| Crystal | System | Method | Zn–Se distance to the leaving group [angstrom] | Magnitude of the imaginary wavenumber [cm^-1] |
|---|---|---|---|---|
| the second transition state in the aqueous cleavage of the Zn-Se bond of Zn(OH)(H2O)2-SeH (a cluster model of ZnSe) by HF | 3 further explicit waters, etchant at 1 mol/L, a path on which the metal first binds the new group; at this point: Zn-Se breaks | B3LYP-D4/C-PCM | 3.303 | 64 |